Calculated properties

| Crystal | Symmetry | System | Functional | Remark | Bulk modulus [GPa] |
|---|---|---|---|---|---|
| ordered Cd$_{0.75}$Zn$_{0.25}$Se$_{0.75}$Te$_{0.25}$ | Pmm2 | - | MACE-MPA-0 (machine-learned potential) | - | 41 |
| trigonal CoZnCsH6 | P312 | - | r2SCAN | - | 39 |
| ZrCoNi | Cmcm | - | EAM (force field) | - | 152 |
| In$_4$Ga$_2$Sb$_3$As$_3$ | P$\bar{4}$m2 | - | PET-MAD-S 1.6 (machine-learned potential) | - | 51 |
| MoCu$_2$Al | P4/mmm | - | HSE06 | - | 172 |
| LuIn2 | P6/mmm | - | PBEsol | - | 68 |
| W$_8$Re | I4/mmm | constrained to the Nb$_8$Re lattice | PET-OMat-S (machine-learned potential) | - | 200 |
| MgNi2 | Fd-3m | - | MACE-MPA-0 (machine-learned potential) | - | 122 |
| TiRuPtAl | I-4m2 | - | PBEsol | - | 224 |
| Sr2PtAuAl12 | I4/mmm | - | HSE06 | - | 78 |
| TlRuCrO$_6$ | P$\bar{3}$1c | - | SevenNet-0 (machine-learned potential) | - | 81 |
| BeHg$_4$S$_5$ | R3m | - | PET-OMat-S (machine-learned potential) | - | 53 |
| Rb$_2$KCu$_3$P$_2$ | R$\bar{3}$m | - | PBEsol | - | 28 |
| VCrCo$_6$ | P$\bar{6}$m2 | - | PET-OMat-S (machine-learned potential) | - | 186 |
| TiWCo$_5$Pt | Pmm2 | - | PBEsol | - | 274 |
| Y$_2$AsBi | P4/mmm | - | r2SCAN | - | 68 |
| HfSeS$_4$ | P2/m | - | rev-vdW-DF2 | - | 37 |
| NbCoNi$_2$Si$_5$ | Imm2 | - | PET-OMat-S (machine-learned potential) | - | 153 |
| TiPdGe | Pnma | - | PET-OMat-S (machine-learned potential) | - | 151 |
| KTlZn$_2$P$_2$ | P$\bar{3}$m1 | constrained to the RbTlZn$_2$P$_2$ lattice | PET-OMat-S (machine-learned potential) | - | 33 |
| WMo$_5$N$_3$ | P3m1 | - | PBEsol | - | 338 |
| K$_2$MnFeC$_6$N$_6$ | Fm$\bar{3}$m | - | SevenNet-0 (machine-learned potential) | - | 79 |
| Sc$_4$Sb$_2$Se$_9$ | Cm | - | PET-OMAD-S+D3(BJ) (machine-learned potential) | - | 46 |
| CaYLi$_2$Sn$_2$ | P$\bar{3}$m1 | - | PBEsol | - | 42 |
| Al4N2AsSb | Pmm2 | - | PET-OMAD-S (machine-learned potential) | - | 85 |
| InAl$_2$P$_2$As | P3m1 | - | GFN1-xTB (tight binding) | - | 65 |
| Sc2InGaO6 | R3 | R3 order with 67% unlike pairs | MACE-MPA-0 (machine-learned potential) | - | 130 |
| BaMgAsO$_4$F | C2/c | - | SevenNet-0 (machine-learned potential) | - | 75 |
| Lu$_3$O$_4$I | P4/mmm | - | PBEsol | - | 70 |
| ordered PbSi$_{0.25}$Ge$_{0.75}$ | R3m | - | SevenNet-l3i5 (machine-learned potential) | doubtful: it relaxed to a cell whose proportions differ from the given one's by over 8% | 45 |
| Al2Te3 | Imm2 | on the lattice of Ga2Te3 | PBEsol | - | 31 |
| Pb$_2$MgSi$_2$O$_7$ | P$\bar{4}$2$_1$m | constrained to the Ca$_2$MgSi$_2$O$_7$ lattice | SevenNet-0 (machine-learned potential) | - | 100 |